Simulation summary

r2SCAN predicts that ordered SnTe<sub>0.5</sub>S<sub>0.5</sub> (No. 11) has a formation energy of -0.34 eV/atom.

HSE06 gives La<sub>6</sub>UO<sub>12</sub> (No. 148) a theoretical least direct gap of 3.76 eV.